Computed values

HfSiO₄ (I4₁/amd), phosphorus–yttrium complex (P_Si–Y_Hf), charge -1, spin 1/2, about C1 symmetry, nucleus: Si with 4 O at 1.62 to 1.63 Å, 5.47 Å from the atom with the most spin; PBEsol on HSE06 geometries (remark: this charge is never the stable one; the isotropic part lacks core polarization); isotropic hyperfine constant a(²⁹Si): -2.57 MHz; ²⁹Si dipolar hyperfine coupling T (A∥ = a_iso + 2T): -0.26 MHz
4H-SiC, chlorine–gallium complex (Cl_C–Ga_Si), 4H polytype, charge -1, spin 1/2, on the hexagonal site of C and the hexagonal site of Si, about C1 symmetry, nucleus: Si with 4 C at 1.89 Å and 1 Si at 2.63 Å, 2.63 Å from the atom with the most spin; PBEsol on HSE06 geometries (remark: rough, as it's sensitive to the k-mesh; the isotropic part lacks core polarization); isotropic hyperfine constant a(²⁹Si): -21.3 MHz; ²⁹Si dipolar hyperfine coupling T (A∥ = a_iso + 2T): -1.68 MHz
Si-I, gold–chromium complex (Au_Si–Crᵢ), charge 0, spin 3/2, about C3v symmetry, nucleus: Si with 4 Si at 2.32 to 2.42 Å and 1 Cr at 2.51 Å, 2.51 Å from the atom with the most spin, mean of 3 alike; PBEsol on HSE06 geometries (remark: may be spin-contaminated; sensitive to the k-mesh; the isotropic part lacks core polarization); isotropic hyperfine constant a(²⁹Si): 6.86 MHz; ²⁹Si dipolar hyperfine coupling T (A∥ = a_iso + 2T): 1.62 MHz
beta-Si₃N₄ (P6₃/m), boron–silicon complex (B_Si–Si_N), charge +1, spin 1/2, on the N site with 3 Si at a mean 1.73 Å, about C1 symmetry, nucleus: Si with 3 N at 1.71 to 1.72 Å and 1 Si at 2.21 Å, 2.21 Å from the atom with the most spin; HSE06 (remark: the isotropic part lacks core polarization); isotropic hyperfine constant a(²⁹Si): -25.5 MHz; ²⁹Si dipolar hyperfine coupling T (A∥ = a_iso + 2T): -4.39 MHz
alpha-quartz SiO2 (P3221), Hg on Si's site, charge -1, spin 1/2, about C2 symmetry, nucleus: Si with 4 O at 1.60 to 1.62 Å, 6.23 Å from the atom with the most spin, mean of 2 alike; HSE06 (remark: the isotropic part lacks core polarization); isotropic hyperfine constant a(²⁹Si): -1.64 MHz; ²⁹Si dipolar hyperfine coupling T (A∥ = a_iso + 2T): -0.28 MHz
zinc-blende Si₀.₅Ge₀.₅, gallium–vacancy complex (Ga_Si–V_Si), an ordered alloy, charge 0, spin 1/2, about C1 symmetry, nucleus: Si with 4 Ge at 2.39 to 2.42 Å, 6.0 Å from the atom with the most spin; PBEsol on HSE06 geometries (remark: the isotropic part lacks core polarization); isotropic hyperfine constant a(²⁹Si): -10.1 MHz; ²⁹Si dipolar hyperfine coupling T (A∥ = a_iso + 2T): -3.20 MHz
Si₂N₂O (Cmc2₁), substitutional nickel impurity at the silicon site, charge +1, spin 5/2, about C1 symmetry, nucleus: Si with 1 O at 1.61 Å and 3 N at 1.70 to 1.75 Å, 3.06 Å from the atom with the most spin; HSE06 (remark: the isotropic part lacks core polarization); isotropic hyperfine constant a(²⁹Si): 4.15 MHz; ²⁹Si dipolar hyperfine coupling T (A∥ = a_iso + 2T): -0.27 MHz